{"compound": "SrPd2Bi3", "space_group": "C2/m", "method": "r2SCAN+rVV10", "σ_abs/V for a small spherical nanoparticle in water at λ = 400–700 nm [μm²/μm³]": 20, "σ_abs/V for a small spherical nanoparticle in water at λ = 700–1350 nm [μm²/μm³]": 4.6}